Computed values

According to HSE, MgGdRbSe3 (space group Cmcm, No. 63) has a theoretical least direct gap of 3.40 eV.

According to r2SCAN+rVV10, La3MgGaSe7 (space group P63) has a nearest neighbours (Ga–Se) of 2.37 Å, a nearest neighbours (Mg–Se) of 2.71 Å and a nearest neighbours (La–Se) of 2.98 Å.

At the r²SCAN level, Ca6Mg2O (space group Fm-3m) shows an electrons outside the atoms per formula unit of 0.85.

According to HSE, Rb3Cu2PdBr9 (space group P-3m1) has a theoretical band gap of 0.0 eV.

At the r²SCAN level, Ta4W2Mo3 (space group P-3m1) shows a bulk modulus of 251 GPa.

At the r2SCAN+rVV10 level, In2EuAs2 (space group P63/mmc, No. 194) shows a shear modulus of 32.0 GPa, a Young's modulus of 80.1 GPa, a Poisson ratio of 0.25, a density of 6.45 g/cm³, a hydrostatic bulk modulus of 54.0 GPa and a universal anisotropy index of 0.02. As measured, In2EuAs2 (P63/mmc) has a density of 6.438 g/cm³ (hexagonal, single crystal, 90 K, calculated from X-ray cell).

At the r²SCAN level, Zn5Ag4Zr (space group P4/mmm, No. 123) shows a unscreened plasma energy of free electrons of 6.49 eV, a least unscreened plasma energy over polarisations of 5.49 eV, a lowest plasmon of 12.22 eV, a plasmonic quality −ε1/ε2 at 633 nm of 1.5, a sunlight absorbed by an opaque piece of 26 % and a daylight through a 10 nm film of 40 %.

At the r²SCAN level, Zn4Au3Cu2 (space group C2/m, No. 12) shows a mean interband ε2 from 800 to 2500 nm of 34.

At the r²SCAN level, YbNi2Ge (space group P63/mmc) shows a mean Bader basin volume (Yb) of 16.4 Å³, a mean Bader basin volume (Ni) of 15.3 Å³ and a mean Bader basin volume (Ge) of 18.7 Å³.

At the r2SCAN+rVV10 level, C6H14ClGdN10O7 (space group P-1, No. 2) shows a mean spins with what they induce (Gd) of 7 μB.

At the r2SCAN shifted to the HSE06 gap level, K3Lu(PO4)2 (potassium lutetium double phosphate) (space group P-3, No. 147) shows a refractive index at 589 nm (across c) of 1.63 and a refractive index at 589 nm (along c) of 1.62.

At the r²SCAN level, RbPb2YF8 (space group Pmmm) shows an energy above hull of 38 meV/atom, a cohesive energy of 4.71 eV/atom, a density of 6.07 g/cm³ and a formation energy with spin-orbit coupling of -3.182 eV/atom.

At the r²SCAN level, CuPt3La4 (space group Pmm2, No. 25) shows a bulk modulus of 77 GPa.

At the r²SCAN level, ReTaSi (space group Ima2, No. 46) shows a plasma frequency of 1.76 eV, a rms Fermi velocity of 2.76 ×10⁵ m/s, a resistivity times mean free path of 49.1 ×10⁻¹⁶ Ω m², a lowest plasma frequency of 1.48 eV, a highest plasma frequency of 1.90 eV and a resistivity times mean free path along best axis of 40.5 ×10⁻¹⁶ Ω m².

At the r²SCAN level, Rh2NiYSi2 (space group Imma, No. 74) shows a states at the Fermi level per eV per atom of its element (Y 4d) of 0.32, a states at the Fermi level per eV per atom of its element (Ni 3d) of 0.44, a states at the Fermi level per eV per atom of its element (Rh 4d) of 0.27 and a states at the Fermi level per eV per atom of its element (Si 3p) of 0.17.

At the r2SCAN shifted to the HSE06 gap level, NpNaGeO5 (space group C2/c, No. 15) shows a refractive index at 589 nm (along b) of 1.86, a refractive index at 589 nm (nearly perpendicular to the bc plane) of 1.87 and a refractive index at 589 nm (at 4° from c) of 1.95.

According to r²SCAN, AlMgYCa (space group F-43m, No. 216) has a shear modulus of 31.8 GPa, a Young's modulus of 77.1 GPa, a Poisson ratio of 0.21, a density of 2.86 g/cm³, a hydrostatic bulk modulus of 45.1 GPa and a universal anisotropy index of 1.6.

According to r2SCAN+rVV10, InRbCs2Cl6 (space group Pmmn, No. 59) has a mean Bader charge (Cs) of 0.89 e, a mean Bader charge (Rb) of 0.85 e, a mean Bader charge (In) of 1.76 e and a mean Bader charge (Cl) of -0.73 e.

At the r2SCAN+rVV10 level, vacancy-ordered double perovskite Cs2PdBr6 (space group Fm-3m) shows a mean electron effective mass of 0.56 m_e.

At the r²SCAN level, Fe3Zr5 (space group P4/mmm, No. 123) shows a unscreened plasma energy of free electrons of 3.60 eV, a least unscreened plasma energy over polarisations of 3.10 eV, a lowest plasmon of 17.07 eV, a plasmonic quality −ε1/ε2 at 633 nm of 0.12, a sunlight absorbed by an opaque piece of 40 % and a daylight through a 10 nm film of 22 %.

According to r2SCAN+rVV10, BaSr5As4 (space group C2/m) has an elastic constant (C11) of 43.0 GPa, an elastic constant (C12) of 35.0 GPa, an elastic constant (C13) of 7.0 GPa, an elastic constant (C22) of 74.1 GPa, an elastic constant (C23) of 20.3 GPa and an elastic constant (C33) of 98.0 GPa.

According to r2SCAN+rVV10 shifted to the HSE06 gap, KAsP2S6 (space group P21) has a refractive index at 589 nm (along b) of 2.42, a refractive index at 589 nm (at 37° from a) of 2.46 and a refractive index at 589 nm (at 40° from c) of 2.69.

According to r2SCAN+rVV10, C2H2AgN7O4 (space group P212121) has a hole mass (along a) of 2.8 m_e and a hole mass (along b) of 12 m_e.

According to r²SCAN, Sr2SeF2 (space group I4/mmm, No. 139) has a shear modulus of 25.6 GPa, a Young's modulus of 66.5 GPa, a Poisson ratio of 0.30, a density of 4.71 g/cm³, a hydrostatic bulk modulus of 55.3 GPa and a universal anisotropy index of 1.1.

According to r²SCAN, Ga2AuIrBa (space group P4/mmm, No. 123) has a states at the Fermi level per eV per atom of its element (Ba 5d) of 0.61, a states at the Fermi level per eV per atom of its element (Ir 5d) of 0.30, a states at the Fermi level per eV per atom of its element (Au 5d) of 0.028, a states at the Fermi level per eV per atom of its element (Ga 4s) of 0.017 and a states at the Fermi level per eV per atom of its element (Ga 4p) of 0.21.

At the r²SCAN level, Mn7Hf2 (space group C2/m, No. 12) shows a mean Bader basin volume (Hf) of 15.3 Å³ and a mean Bader basin volume (Mn) of 15.0 Å³.

According to r²SCAN, Ca3B2N4 (space group Immm) has an energy above hull of 93 meV/atom, a cohesive energy of 5.47 eV/atom and a density of 2.69 g/cm³. In the lab, Ca3B2N4 (β, cubic, Im-3m) shows a density of 2.511 g/cm³ (calculated from X-ray cell).

At the r²SCAN level, Sr5Ge2As (space group I4/mcm, No. 140) shows a bulk modulus of 35 GPa.

At the r²SCAN level, ZnRhHf4 (space group P4/mmm, No. 123) shows a reflectance (450 nm) of 54 %, a reflectance (550 nm) of 54 %, a reflectance (633 nm) of 50 % and a reflectance (650 nm) of 49 %.

At the r2SCAN+U level, CuF2 (cupric fluoride) (space group Pbca, No. 61) shows a mean Bader charge (Cu) of 1.45 e and a mean Bader charge (F) of -0.72 e.

At the r²SCAN level, Ti6AgS12 (space group C2/m, No. 12) shows a states at the Fermi level per eV per atom of its element (Ag 4d) of 0.059, a states at the Fermi level per eV per atom of its element (Ti 3d) of 0.90 and a states at the Fermi level per eV per atom of its element (S 3p) of 0.089.

At the r²SCAN level, CuHf4C2 (space group Cmcm, No. 63) shows a unscreened plasma energy of free electrons of 2.88 eV, a least unscreened plasma energy over polarisations of 2.17 eV, a lowest plasmon of 19.04 eV, a sunlight absorbed by an opaque piece of 50 %, a daylight through a 10 nm film of 37 % and a width of hyperbolic range of 0.00 eV.